Computed values

Formula; Symmetry; Method; Remark; Result
Ca3Cd4In2; C2/m; vdW-DF; doubtful: it includes the strain energy of another functional's geometry; formation energy -0.4 eV per atom
PdAu2In2; P-3m1; PET-OMat-S (machine-learned potential); -; "elastic tensor component C11 93.50 GPa; elastic tensor component C12 95.68 GPa; elastic tensor component C13 50.75 GPa; elastic tensor component C33 125.3 GPa; elastic tensor component C44 17.60 GPa"
NbWAl2Rh2; Imm2; SevenNet-l3i5 (machine-learned potential); -; lowest Γ-point phonon frequency excluding acoustic modes (imaginary reported as negative) 44.99 1/cm
Co5GaAs; P4/mmm; rVV10; -; formation energy 0.0 eV per atom
Ag2AlGaO4; P2/m; DFT-PBEsol; -; atomic volume 11 Å³/atom
Ca4As2BrI; R-3m; DFT-PBEsol; -; electron effective mass m* 0.42 m_e
LiAu2; Fd-3m; OFR2; -; formation energy -0.3 eV per atom
Ge8S3Se4Te; P4/mmm; DFT-PBEsol; -; "power reflection coefficient at 589 nm 70.08 %; refractive index at 589 nm 4.817; k at 589 nm 5.528; refractive index at 193 nm 1.267; k at 193 nm 1.625"
Mg3CrN4; C2/m; DFT-HSE06; -; atomic volume 12 Å³/atom
TiPdSi; P-62m; DFT-r2SCAN; -; "aggregate shear-wave velocity VS 3.567 km/s; Debye characteristic temperature from elastic data 483.0 K"
VSn2Pt2S10; P-3m1; rev-vdW-DF2; -; formation energy -0.6 eV per atom
CsKNa2Mg4P4; I4mm; DFT-HSE06; -; formation energy -0.7 eV per atom